First-principles data

- O vacancy with added H and F near the a-SiO2/a-InGaZnO4 interface, at a depth of 1.3 Å in amorphous InGaZnO4 from interface 1: r²SCAN (remark: one site in one model; a lower structure may be missing; not checked against measurements) binding energy (positive if bound) relative to a free H atom and a free F atom (charge +2 before and after) 8.15 eV, binding energy (positive if bound) relative to a free H atom and a free F atom (Fermi level at the VBM of amorphous InGaZnO4) 8.15 eV, binding energy (positive if bound) relative to a free H atom and a free F atom (Fermi level at mid-gap of amorphous InGaZnO4) 8.15 eV, binding energy (positive if bound) relative to a free H atom and a free F atom (Fermi level at the CBM of amorphous InGaZnO4) 8.15 eV
- an O vacancy with added H and F near the interface of amorphous Al2O3 on amorphous InGaZn4O7, 0.1 Å into the amorphous Al2O3 from interface 1: r²SCAN (remark: one site in one model; a nearby site is lower; a lower state of another sort isn't counted; a lower structure may be missing; not checked against measurements) binding energy (positive if bound) relative to a free H atom and a free F atom (charge +2 before and after) 8.78 eV, binding energy (positive if bound) relative to a free H atom and a free F atom (Fermi level at the VBM of amorphous InGaZn4O7) 8.78 eV, binding energy (positive if bound) relative to a free H atom and a free F atom (Fermi level at mid-gap of amorphous InGaZn4O7) 8.78 eV, binding energy (positive if bound) relative to a free H atom and a free F atom (Fermi level at the CBM of amorphous InGaZn4O7) 8.78 eV